tetragonal iron(II) telluride (P4/nmm) | DFT-LDA | near-Fermi-level density of states (DOS, window half-width ≈ 0.2 eV) 0.669 states/eV per atom | Fermi velocity averaged over the Fermi surface 3.264 10⁵ m/s | spin polarization near the Fermi level 28.80 % | maximum local spin moment 2.354 Bohr magnetons [measured: ordered moment 2 μB (for Fe)]
WTiC<sub>2</sub>(11-20) surface (P-6m2), 7.2 Å film | r2SCAN meta-GGA (remark: doubtful: the k-mesh, or the interpolation on it, may be too coarse) | near-Fermi-level density of states (DOS, window half-width ≈ 0.2 eV) 0.519 states/eV per atom
TiSi2-type titanium digermanide(001) surface, 13.2 Å film | DFT (PBE) | near-Fermi-level density of states (DOS, window half-width ≈ 0.2 eV) 0.719 states/eV per atom
ZrTiSi2 (Pmn21), (100) surface, 3.7 Å film | r2SCAN meta-GGA | near-Fermi-level density of states (DOS, window half-width ≈ 0.2 eV) 0.588 states/eV per atom
nickel monoboride, slab model of the (001) surface, about 9 Å thick, with Al for the outermost B | revPBE | near-Fermi-level density of states (DOS, window half-width ≈ 0.2 eV) 0.431 states/eV per atom
ordered Hf<sub>0.6</sub>Ti<sub>0.4</sub>N (C2/m) | r2SCAN meta-GGA | near-Fermi-level density of states (DOS, window half-width ≈ 0.2 eV) 0.385 states/eV per atom
ordered Ta<sub>0.5</sub>Nb<sub>0.5</sub>C (P-6m2) | DFT (PBE) | near-Fermi-level density of states (DOS, window half-width ≈ 0.2 eV) 0.439 states/eV per atom | Fermi velocity averaged over the Fermi surface 6.028 10⁵ m/s
Ti<sub>2</sub>CoCuSb<sub>2</sub>(11-20) surface (R3m), 6.3 Å film | DFT (PBEsol) | near-Fermi-level density of states (DOS, window half-width ≈ 0.2 eV) 0.770 states/eV per atom